{"formula": "LaPdGa2", "sg": "Cmcm", "xc": "r²SCAN", "atomic volume [Å3/atom]": 21.3}
{"formula": "YAuTe2", "sg": "No. 164", "xc": "PBEsol", "remark": "doubtful: the cell is unstable against strain in DFT", "C11 [GPa]": 86.93, "C12 [GPa]": 46.56, "C13 [GPa]": 53.95, "C33 [GPa]": 112.9, "C44 [GPa]": 6.07}
{"formula": "LiLu2NbO6", "sg": "No. 14", "case": "-0.8% (010) biaxial strain", "xc": "r²SCAN", "calculated bandgap energy [eV]": 4.00}
{"formula": "Rb4WO5", "sg": "No. 79", "xc": "PBEsol", "remark": "without LO-TO splitting", "highest-frequency Γ mode without LO–TO splitting [cm⁻¹]": 818}
{"formula": "Co2PdPtFe8", "sg": "No. 12", "xc": "r²SCAN", "E_f [eV/atom]": -0.07}
{"formula": "chalcopyrite-type CuPN2", "case": "+2.4% (001) biaxial strain", "xc": "LDA", "atomic volume [Å3/atom]": 9.5}
{"formula": "InSe", "sg": "No. 58", "xc": "TASK", "absorption edge at α = 10 μm⁻¹ [eV]": 2.278, "reflectance at 589 nm [%]": 33.61, "RI at 589 nm": 3.747, "extinction coefficient k at 589 nm": 0.202, "RI at 193 nm": 1.891, "extinction coefficient k at 193 nm": 1.861}
{"formula": "SnGe5SeTe5", "sg": "No. 8", "case": "+3% uniaxial deformation along [001]", "xc": "r²SCAN", "remark": "doubtful: the cells may differ in a second way, such as a distortion that only some of them made, so their differences needn't come from the stated change", "atomic volume [Å3/atom]": 27.5}